Q: What does RPA@r2SCAN give for Mo3AsP2 in R32?
A: The ΔH_mix relative to MoP (P-6m2) and MoAs (P-6m2) is 22.85 meV atom⁻¹.